Computed values

1. tetragonal LLTO (LiLaTi2O6): MACE-MPA-0 (machine-learned potential) C44 72.87 GPa
2. LuCuPF (R3m): PET-MAD-S 1.6 (machine-learned potential) C44 44.34 GPa, VRH Poisson's ratio 0.282, longitudinal sound speed in the polycrystalline material 4.752 km s⁻¹, transverse sound velocity vt of the polycrystalline aggregate 2.620 km s⁻¹, Debye temperature (elastic) 351.4 K